Simulation summary

When tetragonal AlNi3Ge2 (space group #123) (at 2.5 GPa) is calculated with r²SCAN, the volume is 12 Å³/atom.